Computed values

compound  symmetry  theory  hole mass (harmonic mean over directions) [m_e]
B5PAs3Sb  R3m  TASK  0.244